Simulation summary

At the HSE06 hybrid DFT level, InAl in Cmcm (remark: doubtful) shows a density of states within about 0.2 eV of the Fermi level of 0.378 states/eV per atom.
At the r2SCAN meta-GGA level, Hf3Zr in Pm-3m, no. 221 shows a density of states within about 0.2 eV of the Fermi level of 1.403 states/eV per atom, a mean Fermi velocity of 4.034 10⁵ m/s, a Drude plasma energy (mean over directions) of 5.805 eV and a resistivity times mean free path, ρλ (mean over directions) of 7.065 10⁻¹⁶ Ω m².
At the mBEEF level, Ti2Ta2Ru in I4/mmm shows a density of states within about 0.2 eV of the Fermi level of 1.084 states/eV per atom.
According to DFT-LDA, In2PSb in C2/m, no. 12 has a density of states within about 0.2 eV of the Fermi level of 0.486 states/eV per atom and a mean Fermi velocity of 7.787 10⁵ m/s.
According to GGA-PBEsol, Ca2Au3Si in Pmm2, no. 25 has a density of states within about 0.2 eV of the Fermi level of 0.378 states/eV per atom, a shear modulus (Hill average) of 29.58 GPa, a Young's modulus (Hill average) of 77.74 GPa, a Drude plasma energy (mean over directions) of 5.107 eV, a resistivity times mean free path, ρλ (mean over directions) of 14.57 10⁻¹⁶ Ω m² and a Poisson's ratio (Hill average) of 0.314.
At the TM level, PdCd in Pm-3m, no. 221 shows a density of states within about 0.2 eV of the Fermi level of 0.407 states/eV per atom.
At the HSE06 hybrid DFT level, HfCoNiSi3 in R3m (-1% biaxial strain in the (0001) plane) shows a density of states within about 0.2 eV of the Fermi level of 0.248 states/eV per atom, an energy relative to the unstrained cell of 2.598 meV/atom and a mean in-plane stress, positive in tension of -2.829 GPa.
At the BLYP level, palladium trifluoride (PdF3) in R-3c, no. 167 shows a density of states within about 0.2 eV of the Fermi level of 0.770 states/eV per atom.